intermetallic Sr₂Pd₃InSn₄ in P4̄m2, no. 115
functional: DFT (r2SCAN)
plasma frequency: 4.67 eV
rms Fermi velocity: 7.06 ×10⁵ m/s
resistivity times mean free path: 16.4 ×10⁻¹⁶ Ω m²
lowest plasma frequency: 3.48 eV
highest plasma frequency: 5.16 eV
resistivity times mean free path along best axis: 13.6 ×10⁻¹⁶ Ω m²